formula & method & result \\
\hline
C migration along the NH–Ge–NH path (each NH replacing O, Ge replacing Si⁴⁺) at the Si(001)/SiO2 interface under -3.0% strain (model A, around site 4, Si–O–Si angles of 126° and 162°) & PET-MAD (a learned potential) & energy change in the hop 1.63 eV; migration barrier 3.38 eV \\
oxygen adsorbed on Ir(111) & r²SCAN (our DFT code, free layers: 2, layers: 4) & O adsorption energy at 1/4 ML -1.82 eV; O adsorption energy from 1/4 to 1/2 ML -1.50 eV; O adsorption energy from 1/2 to 1 ML -0.577 eV; change in work function at 1/4 ML 0.08 eV \\
S for Si in plane 1 (site 1, with 3 Ti and 3 Si as neighbours) at a contact of amorphous Ti0.50Si0.50 on Si, sample 26 & PET-MAD (a learned potential, unrelaxed) & segregation energy from the bulk -0.899 eV \\
Ga_Ge at the a-Ti0.50(Si,Ge)0.50/Si0.5Ge0.5 contact (plane 2, site 5, 3 Ge + 1 Si neighbours, wide sample 9) & a tunnelling model on r²SCAN (VASP, relaxed, force limit: 0.01) & log10 of the contact resistivity in Ω cm² -9.22 \\